Simulation summary

alpha-Al2O3 [No. 167], germanium-on-aluminum substitution, charge -2, spin 1/2, about C3 symmetry, nucleus: Al with 6 O at 1.86 to 1.97 Å, 3.21 Å from the atom with the most spin | HSE06 (remark: this charge is never the stable one) | quadrupole coupling eQVzz/h of ²⁷Al: 2.63 MHz | field-gradient asymmetry η: 0.00 | net spin on the atom (in its Voronoi cell): 0.000 electrons | net p spin on the atom (in its PAW sphere): -0.001 electrons
wurtzite AlN, phosphorus-on-aluminum substitution, charge -3, spin 1/2, about C1 symmetry, nucleus: Al with 4 N at 1.85 to 1.90 Å, 4.67 Å from the atom with the most spin | DD-PBE0 on HSE06 geometries (remark: this charge is never the stable one) | quadrupole coupling eQVzz/h of ²⁷Al: -3.16 MHz | net spin on the atom (in its Voronoi cell): 0.006 electrons